Within derived from G0W0@r2SCAN (with r2SCAN's spin-orbit coupling added), demicheleite-(I) (BiSI) (space group Pnma) is found to have a calculated absolute difference between the G0W0+SOC band gap and 1.7 eV of 0.20 eV. vacancy-ordered double perovskite Cs2TeI6 was studied in derived from G0W0@r2SCAN (with r2SCAN's spin-orbit coupling added), where its calculated absolute difference between the G0W0+SOC band gap and 1.7 eV equals 0.32 eV.